Calculated properties

cubic Tl₂TiF₆ (space group Fm-3m) was studied in PBEsol, harmonic, where its minimum PBEsol ω_opt at Γ (< 0 if imaginary) equals -28 cm^-1, its highest Γ-point phonon frequency without LO-TO splitting (PBEsol) equals 583 cm^-1, its PBEsol frequency of the softest cell-doubling mode (negative values denote imaginary modes) equals -14 cm^-1, its largest imaginary phonon frequency from PBEsol (shown as negative, 0 if none) equals -28 cm^-1 and its maximum phonon frequency (PBEsol) equals 616 cm^-1.
hexagonal barium platinate (space group P6₃mc) was studied in PBEsol, harmonic, where its minimum PBEsol ω_opt at Γ (< 0 if imaginary) equals 60 cm^-1, its highest Γ-point phonon frequency without LO-TO splitting (PBEsol) equals 619 cm^-1, its PBEsol frequency of the softest cell-doubling mode (negative values denote imaginary modes) equals 28 cm^-1, its largest imaginary phonon frequency from PBEsol (shown as negative, 0 if none) equals 0 cm^-1, its maximum phonon frequency (PBEsol) equals 624 cm^-1 and its average phonon frequency (PBEsol) equals 316 cm^-1.
rhombohedral yttrium scandate (space group R3c) was studied in PBEsol, harmonic, where its minimum PBEsol ω_opt at Γ (< 0 if imaginary) equals 166 cm^-1, its highest Γ-point phonon frequency without LO-TO splitting (PBEsol) equals 640 cm^-1, its PBEsol frequency of the softest cell-doubling mode (negative values denote imaginary modes) equals 98 cm^-1, its largest imaginary phonon frequency from PBEsol (shown as negative, 0 if none) equals 0 cm^-1, its maximum phonon frequency (PBEsol) equals 669 cm^-1 and its average phonon frequency (PBEsol) equals 336 cm^-1.
tetragonal La₄Si₂Bi (space group I-42d) was studied in PBEsol, harmonic, where its minimum PBEsol ω_opt at Γ (< 0 if imaginary) equals 50 cm^-1, its highest Γ-point phonon frequency without LO-TO splitting (PBEsol) equals 248 cm^-1, its PBEsol frequency of the softest cell-doubling mode (negative values denote imaginary modes) equals 38 cm^-1, its largest imaginary phonon frequency from PBEsol (shown as negative, 0 if none) equals 0 cm^-1, its maximum phonon frequency (PBEsol) equals 252 cm^-1 and its average phonon frequency (PBEsol) equals 119 cm^-1.